- beryllium aluminate (100) covered by Ta₃AlC₂(0001): r2SCAN+rVV10 with HSE06 band edges (remark: this method failed a lab check: a barrier's change between two metals on one substrate) Schottky barrier to the conduction band 4.39 eV, Schottky barrier to the valence band 4.02 eV
- rhombohedral Ga₃Ni₄Mg (space group R-3m): GGA-PBEsol bulk modulus 150 GPa
- junction between In₀.₃₁₂₅Ga₀.₆₈₇₅As and In₀.₁₂₅Ga₀.₈₇₅As, pseudomorphic on GaAs(001): HSE06+SOC electron barrier from In₀.₃₁₂₅Ga₀.₆₈₇₅As into In₀.₁₂₅Ga₀.₈₇₅As 0.140 eV, hole barrier from In₀.₃₁₂₅Ga₀.₆₈₇₅As into In₀.₁₂₅Ga₀.₈₇₅As 0.0709 eV, calculated band gap Eg of In₀.₃₁₂₅Ga₀.₆₈₇₅As 0.878 eV, calculated band gap Eg of In₀.₁₂₅Ga₀.₈₇₅As 1.09 eV
- Fm-3m RbBr(110) on F-43m AlP(110), fit 2: r2SCAN+rVV10 with HSE06 band edges hole barrier from RbBr into AlP -2.70 eV, electron barrier from AlP into RbBr 0.399 eV
- junction between gallium nitride and In₀.₂₅Al₀.₇₅N, pseudomorphic on ZnO(10−10): HSE06+SOC electron barrier from GaN into In₀.₂₅Al₀.₇₅N 0.132 eV, calculated band gap Eg of GaN 3.05 eV, calculated band gap Eg of In₀.₂₅Al₀.₇₅N 3.47 eV
- R-3m Bi2Se3(0001) on C2221 Y3TaO7(110): r2SCAN+rVV10 with HSE06 band edges hole barrier from Bi₂Se₃ into Y₃TaO₇ 1.70 eV, electron barrier from Y₃TaO₇ into Bi₂Se₃ -3.15 eV
- Fm-3m Ba2MgWO6(111) on R-3m Al4C3(0001): r2SCAN+rVV10 ideal work of separation (W_sep) 1.05 J m⁻², smallest cross-interface atomic separation 1.96 angstrom, interfacial dipole -1.86 eV
- junction between In₀.₂₅Al₀.₅Ga₀.₂₅N and aluminum nitride, pseudomorphic on GaN(0001): HSE06+SOC electron barrier from In₀.₂₅Al₀.₅Ga₀.₂₅N into AlN 1.57 eV, calculated band gap Eg of In₀.₂₅Al₀.₅Ga₀.₂₅N 2.93 eV, calculated band gap Eg of AlN 5.08 eV
- junction between Al₀.₁₂₅Ga₀.₈₇₅As₀.₀₆₂₅P₀.₉₃₇₅ and Al₀.₆₈₇₅Ga₀.₃₁₂₅P, pseudomorphic on Al₀.₂₅Ga₀.₇₅P(110): HSE06+SOC electron barrier from Al₀.₁₂₅Ga₀.₈₇₅As₀.₀₆₂₅P₀.₉₃₇₅ into Al₀.₆₈₇₅Ga₀.₃₁₂₅P -0.339 eV, hole barrier from Al₀.₁₂₅Ga₀.₈₇₅As₀.₀₆₂₅P₀.₉₃₇₅ into Al₀.₆₈₇₅Ga₀.₃₁₂₅P 0.379 eV, calculated band gap Eg of Al₀.₁₂₅Ga₀.₈₇₅As₀.₀₆₂₅P₀.₉₃₇₅ 2.17 eV, calculated band gap Eg of Al₀.₆₈₇₅Ga₀.₃₁₂₅P 2.21 eV
- PtAl(110) on ruthenium(10-11): r2SCAN+rVV10 ideal work of separation (W_sep) 3.99 J m⁻², smallest cross-interface atomic separation 2.40 angstrom, Φ(PtAl) − Φ(Ru) -0.342 eV
- yttrium phosphide (100) on tetragonal lead titanate (100): r2SCAN+rVV10 smallest cross-interface atomic separation 2.43 angstrom, interfacial dipole 0.328 eV
- SrZn₂P₂(10-11) on copper indium sulfide (101): r2SCAN+rVV10 ideal work of separation (W_sep) 0.668 J m⁻², smallest cross-interface atomic separation 2.22 angstrom, interfacial dipole -0.864 eV
- FeCo6Ga3 (space group P21/m): r²SCAN calculated band gap 0.00 eV
- gallium germanium telluride (0001) on Ge₄As₂Te₇(0001): r2SCAN+rVV10 ideal work of separation (W_sep) 0.290 J m⁻², smallest cross-interface atomic separation 4.03 angstrom, interfacial dipole -0.0470 eV
- P-4m2 InGaSb2(100) [zincblende (110)] on Pnma YScO3(001), fit 2: r2SCAN+rVV10 ideal work of separation (W_sep) 0.766 J m⁻², smallest cross-interface atomic separation 1.94 angstrom, interfacial dipole 1.32 eV
- sodium(110) on rhombohedral copper aluminum oxide (01-12): r2SCAN+rVV10 (remark: this method failed a lab check: work of separation) ideal work of separation (W_sep) 0.584 J m⁻²
- PbBi2Te4 on ZrNCl: r2SCAN+rVV10 with HSE06 band edges electron barrier from ZrNCl into PbBi₂Te₄ -0.430 eV
- La₂TiO₅(001) with a silicon(110) overlayer: r2SCAN+rVV10 with HSE06 band edges hole barrier from Si into La₂TiO₅ 3.31 eV, electron barrier from La₂TiO₅ into Si -0.666 eV
- sodium iodide (100) covered by ditungsten boride (101), coincidence cell 2: r2SCAN+rVV10 with HSE06 band edges (remark: this method failed a lab check: a barrier's change between two metals on one substrate) Schottky barrier to the conduction band 1.25 eV, Schottky barrier to the valence band 3.21 eV
- zirconium(10-11) on barium antimonate (10-11): r2SCAN+rVV10 (remark: this method failed a lab check: work of separation) ideal work of separation (W_sep) 4.64 J m⁻²
- 1L bismuth telluride supported on rhenium(10-10): r2SCAN+rVV10 (remark: the sheet didn't stay whole) energy per unit area to separate the interface into unrelaxed slabs 3.43 J m⁻², interfacial spacing 1.91 angstrom, contact work function 4.84 eV, VL shift on addition of the two-dimensional layer -0.270 eV
- C2/m CuAl(10-1) on R-3m NaYS2(0001), fit 2: r2SCAN+rVV10 smallest cross-interface atomic separation 2.36 angstrom, interfacial dipole 3.09 eV
- NaMgAs(001) with an In₄Sn₃O₁₂(001) overlayer: r2SCAN+rVV10 with HSE06 band edges hole barrier from In₄Sn₃O₁₂ into NaMgAs -3.10 eV, electron barrier from NaMgAs into In₄Sn₃O₁₂ -2.08 eV
- Pm-3n Nb3Sn(111) on P-3m1 SrZn2As2(0001): r2SCAN+rVV10 (remark: this method failed a lab check: work of separation) ideal work of separation (W_sep) 2.71 J m⁻²
- dysprosium chloride (021) with a tungsten diselenide (0001) overlayer: r2SCAN+rVV10 with HSE06 band edges (remark: 4f levels left out) hole barrier from WSe₂ into DyCl₃ 3.39 eV, electron barrier from DyCl₃ into WSe₂ 0.0219 eV
- Fm-3m CaS(100) on Cmce FeSi2(110): r2SCAN+rVV10 with HSE06 band edges hole barrier from CaS into FeSi₂ -2.01 eV, electron barrier from FeSi₂ into CaS -0.242 eV
- zirconium disulfide (0001) on Cu₂CdGeTe₄(001): r2SCAN+rVV10 ideal work of separation (W_sep) 0.365 J m⁻², smallest cross-interface atomic separation 2.28 angstrom, interfacial dipole 0.818 eV
- Fm-3m ThSe(100) on Ia-3 Dy2O3(110): r2SCAN+rVV10 (remark: this method failed a lab check: work of separation) ideal work of separation (W_sep) 1.04 J m⁻²
- zirconium triselenide (001) covered by Sb₂Te(0001): r2SCAN+rVV10 with HSE06 band edges (remark: this method failed a lab check: a barrier's change between two metals on one substrate) Schottky barrier to the conduction band 0.258 eV, Schottky barrier to the valence band 0.689 eV
- silicon(111) with a tin disulfide (0001) overlayer, coincidence cell 3: r2SCAN+rVV10 with HSE06 band edges hole barrier from SnS₂ into Si -0.940 eV, electron barrier from Si into SnS₂ 0.227 eV
- P-3m1 SnSe2(0001) on P-3m1 ThCu2P2(0001): r2SCAN+rVV10 with HSE06 band edges hole barrier from SnSe₂ into ThCu₂P₂ -0.936 eV, electron barrier from ThCu₂P₂ into SnSe₂ -0.0161 eV
- Fm-3m Au(111) on Pmn21 Cu2ZnSiS4(110): r2SCAN+rVV10 smallest cross-interface atomic separation 2.52 angstrom, interfacial dipole 0.463 eV